DFT results

GFN1-xTB (tight binding) gives ordered In0.5Al0.5P (space group No. 156) (-4.5% equibiaxial strain in (0001), other strain components zero) an E_strained − E_unstrained of 54.54 meV per atom and a half-trace of the in-plane stress tensor (compression negative) of -9.053 GPa.
vdW-DF predicts that cubic BaF2 (space group Fm-3m) (+1.2% uniaxial strain along [001]) has an E_strained − E_unstrained of 0.685 meV per atom and a σ_uniaxial (tensile > 0) of 0.911 GPa.
PBE gives wurtzite ZnS (+2.4% [0001] uniaxial strain, lateral dimensions fixed) an E_strained − E_unstrained of 4.653 meV per atom and a σ_uniaxial (tensile > 0) of 3.126 GPa.
PBEsol predicts that Ga2AlN3 (space group P3m1) (-1% biaxial strain in the (0001) plane) has an E_strained − E_unstrained of 3.337 meV per atom and a half-trace of the in-plane stress tensor (compression negative) of -4.753 GPa.
SevenNet-0 (machine-learned potential) predicts that rocksalt SnAs (+2% [001] uniaxial strain, lateral dimensions fixed) has an E_strained − E_unstrained of 3.755 meV per atom and a σ_uniaxial (tensile > 0) of 2.366 GPa.
rVV10 gives antifluorite Na2S (+2% equibiaxial strain in (001), other strain components zero) an E_strained − E_unstrained of 3.149 meV per atom and a half-trace of the in-plane stress tensor (compression negative) of 1.367 GPa.
PET-MAD-S 1.6 (machine-learned potential) gives LiZnP (space group F-43m) (-1% uniaxial strain along [001]) an E_strained − E_unstrained of 0.585 meV per atom and a σ_uniaxial (tensile > 0) of -1.192 GPa.
optB88-vdW predicts that Ruddlesden-Popper Ba2SnO4 (space group I4/mmm) (+1.6% uniaxial strain along [001], other dimensions held) has an E_strained − E_unstrained of 2.399 meV per atom and a σ_uniaxial (tensile > 0) of 2.695 GPa.
PBE gives WC-type ZrTe ([0001] axis strained uniaxially by +2.4%) an E_strained − E_unstrained of 4.772 meV per atom and a σ_uniaxial (tensile > 0) of 2.797 GPa.
GFN1-xTB (tight binding) gives AlB3N4 (space group No. 115) ((100) in-plane biaxial strain of -1.5%) an E_strained − E_unstrained of 7.121 meV per atom and a half-trace of the in-plane stress tensor (compression negative) of -10.82 GPa.
Stillinger-Weber (force field) gives wurtzite GaN (space group P63mc) (-2% uniaxial strain along [0001]) an E_strained − E_unstrained of 4.404 meV per atom and a σ_uniaxial (tensile > 0) of -6.080 GPa.
SevenNet-l3i5 (machine-learned potential) gives ordered In0.5Al0.5N (space group No. 156) ((0001) in-plane biaxial strain of -1.6%) an E_strained − E_unstrained of 6.701 meV per atom and a half-trace of the in-plane stress tensor (compression negative) of -5.138 GPa.
PET-MAD-S 1.6 (machine-learned potential) predicts that L1₁-ordered PtCu ((0001) in-plane biaxial strain of +1%) has an E_strained − E_unstrained of 2.851 meV per atom and a half-trace of the in-plane stress tensor (compression negative) of 3.294 GPa.
SevenNet-0+D3(BJ) (machine-learned potential) gives CsAu (space group No. 221) ((110) in-plane biaxial strain of +0.8%) an E_strained − E_unstrained of 0.405 meV per atom and a half-trace of the in-plane stress tensor (compression negative) of 0.206 GPa.
bond-order (force field) gives cubic GaAs ((111) in-plane biaxial strain of +1.5%) an E_strained − E_unstrained of 4.850 meV per atom and a half-trace of the in-plane stress tensor (compression negative) of 2.238 GPa.
MACE-MPA-0 (machine-learned potential) gives ordered In0.5Ga0.5N (space group No. 156) ((0001) in-plane biaxial strain of +1.2%) an E_strained − E_unstrained of 2.853 meV per atom and a half-trace of the in-plane stress tensor (compression negative) of 2.724 GPa.
LDA gives Mg3NF3 (space group No. 221) ((111) in-plane biaxial strain of -1.2%) an E_strained − E_unstrained of 2.762 meV per atom and a half-trace of the in-plane stress tensor (compression negative) of -3.490 GPa.
Tersoff (force field) predicts that ordered Si0.5Ge0.5 (space group No. 187) ((10-10) in-plane biaxial strain of -3.6%) has an E_strained − E_unstrained of 34.12 meV per atom and a half-trace of the in-plane stress tensor (compression negative) of -7.430 GPa.
SevenNet-0 (machine-learned potential) predicts that SrAlGeH (space group No. 156) ((0001) in-plane biaxial strain of +1%) has an E_strained − E_unstrained of 1.009 meV per atom and a half-trace of the in-plane stress tensor (compression negative) of 0.800 GPa.
WC predicts that wurtzite BP (space group P63mc) (-1.2% biaxial strain in the (11-20) plane) has an E_strained − E_unstrained of 5.328 meV per atom and a half-trace of the in-plane stress tensor (compression negative) of -5.732 GPa.
PET-OMat-S (machine-learned potential) gives wurtzite CdSe (space group No. 186) ((0001) in-plane biaxial strain of -2%) an E_strained − E_unstrained of 6.010 meV per atom and a half-trace of the in-plane stress tensor (compression negative) of -1.594 GPa.
PBE predicts that 2H-SiC (space group No. 186) (+1% equibiaxial strain in (10-10), other strain components zero) has an E_strained − E_unstrained of 3.027 meV per atom and a half-trace of the in-plane stress tensor (compression negative) of 5.407 GPa.
r2SCAN predicts that fluorite-type AuGa2 ((001) in-plane biaxial strain of +1.5%) (remark: doubtful) has an E_strained − E_unstrained of 2.359 meV per atom.
PET-MAD-S 1.6 (machine-learned potential) gives B2AsSb (space group No. 160) ((11-20) in-plane biaxial strain of +3%) an E_strained − E_unstrained of 24.12 meV per atom and a half-trace of the in-plane stress tensor (compression negative) of 7.671 GPa.
EAM (force field) gives hcp Ag (space group No. 194) ((0001) in-plane biaxial strain of +1%) an E_strained − E_unstrained of 1.990 meV per atom and a half-trace of the in-plane stress tensor (compression negative) of 1.811 GPa.
PBEsol gives rhombohedral KNbO3 (space group R3m) (-0.75% biaxial strain in the (0001) plane) an E_strained − E_unstrained of 1.515 meV per atom and a half-trace of the in-plane stress tensor (compression negative) of -2.257 GPa.
PET-OMat-S (machine-learned potential) predicts that γ-MoC (space group No. 187) ([11-20] axis strained uniaxially by -1.5%) has an E_strained − E_unstrained of 4.346 meV per atom and a σ_uniaxial (tensile > 0) of -8.759 GPa.
AM05 predicts that rutile-type MgH2 (strained +4.5% in shear between [001] and [100]) has an E_strained − E_unstrained of 2.283 meV per atom and a stress in shear of 1.578 GPa.
PET-OMAD-S (machine-learned potential) predicts that AuCu3-type ScGa3 (-2.25% equibiaxial strain in (111), other strain components zero) has an E_strained − E_unstrained of 9.481 meV per atom and a half-trace of the in-plane stress tensor (compression negative) of -4.612 GPa.
MACE-MPA-0 (machine-learned potential) predicts that rocksalt SrSe (space group No. 225) ([110] axis strained uniaxially by -0.8%) has an E_strained − E_unstrained of 0.412 meV per atom and a σ_uniaxial (tensile > 0) of -0.527 GPa.
PET-OMat-S+D3(BJ) (machine-learned potential) gives 2H-SnS2 (+1% equibiaxial strain in (0001), other strain components zero) an E_strained − E_unstrained of 2.167 meV per atom and a half-trace of the in-plane stress tensor (compression negative) of 1.503 GPa.
rSCAN gives zincblende AlP (space group No. 216) (+2% equibiaxial strain in (001), other strain components zero) an E_strained − E_unstrained of 10.09 meV per atom and a half-trace of the in-plane stress tensor (compression negative) of 3.794 GPa.